Calculated properties

crystal	method	remark	electronic reaction energy [eV]	reaction free energy with each gas at 1 bar (200 °C) [eV]	reaction free energy with each gas at 1 bar (300 °C) [eV]	reaction free energy with each gas at 1 bar (400 °C) [eV]
the reaction RuO4(g) + 4 CO(g) → Ru(s) + 4 CO2(g)	rev-vdW-DF2	this method missed its lab check, putting depositions too far uphill	-9.48	-8.21	-8.00	-7.79